Computed values

Formula	Theory	Result
TiGe<sub>2</sub>/Ge(111) interface	r2SCAN with HSE06 band edges	electron barrier 0.603 eV; hole barrier 0.0501 eV
PbSnO3/SrZr0.75Ti0.25O3 on PbSnO3(001)	a dielectric-dependent hybrid + SOC	hole barrier from the first layer into the second 0.839 eV; calculated first layer's gap 3.00 eV; calculated second layer's gap 4.69 eV
LaRh(010)/KMgF<sub>3</sub>(100) interface	r2SCAN+rVV10	shortest distance across 2.92 Å; interface dipole 0.521 eV
LiF(100)/t-ZrO<sub>2</sub>(001) junction	r2SCAN+rVV10 with HSE06 band edges	valence offset (film less substrate) -1.70 eV; conduction offset (film less substrate) 4.45 eV